At the HSE06 on r²SCAN geometries level, a Zn atom (neighbours O at 1.93, 1.95, 1.97 and 2.07 Å; nearest metal Zn at 2.71 Å; 3.67 Å from the defect) at an O vacancy holding one H (charge 0; as H on metal; the missing O was bonded to 4 Zn; nearest metals Zn at 1.8 Å, Zn at 1.9 Å, Zn at 2.1 Å, Zn at 2.4 Å and Zn at 3.6 Å) in amorphous gallium zinc oxide with an atomic Ga:Zn ratio of 1:5 (remark: not checked against measurements; a learned potential made the glass; the isotropic part lacks core polarization; this form is never the stable one in HSE06) shows an A_iso(⁶⁷Zn) of 12.0 MHz, a principal ⁶⁷Zn HFCC (smallest in magnitude) of 11.6 MHz, an intermediate-magnitude principal value of the ⁶⁷Zn hyperfine tensor of 11.7 MHz and a ⁶⁷Zn hyperfine coupling Azz (largest-magnitude principal value) of 12.6 MHz.
According to HSE06 on r²SCAN geometries, a Zn atom (neighbours O at 1.91, 1.95 and 2.01 Å; nearest metal Zn at 2.84 Å; 1.88 Å from the defect) at an O vacancy with one H 2.8 Å away (charge 0; as H on metal; the missing O was bonded to 1 Ga and 3 Zn; the metals nearest to the vacant site are Zn at 1.9 Å, In at 2.2 Å, Zn at 2.6 Å, Zn at 2.7 Å and Zn at 3.1 Å) in a-InGaZnO4 obtained at a quenching rate of 3 K ps⁻¹ (remark: not checked against measurements; a learned potential made the glass; it may ionize in a larger cell; the isotropic part lacks core polarization; this form is never the stable one in HSE06) has an A_iso(⁶⁷Zn) of 231 MHz, a principal ⁶⁷Zn HFCC (smallest in magnitude) of 223 MHz, an intermediate-magnitude principal value of the ⁶⁷Zn hyperfine tensor of 224 MHz and a ⁶⁷Zn hyperfine coupling Azz (largest-magnitude principal value) of 245 MHz.
According to LAK on r²SCAN geometries, a Zn atom (neighbours O at 1.93, 1.95 and 2.05 Å; H at 1.72 Å; nearest metal Zn at 2.81 Å; 1.72 Å from the defect) at an O vacancy with one H 3.3 Å away (charge 0; as H on metal; the missing O was bonded to 1 In and 2 Zn; the metals nearest to the vacant site are In at 2.0 Å, In at 2.0 Å, In at 2.6 Å, In at 2.7 Å and In at 3.8 Å) in amorphous In-Zn oxide (In:Zn = 2:1) (remark: not checked against measurements; a learned potential made the glass; it may ionize in a larger cell; the isotropic part lacks core polarization; this form is never the stable one in HSE06) has an A_iso(⁶⁷Zn) of 21.9 MHz, a principal ⁶⁷Zn HFCC (smallest in magnitude) of 18.8 MHz, an intermediate-magnitude principal value of the ⁶⁷Zn hyperfine tensor of 20.3 MHz and a ⁶⁷Zn hyperfine coupling Azz (largest-magnitude principal value) of 26.4 MHz.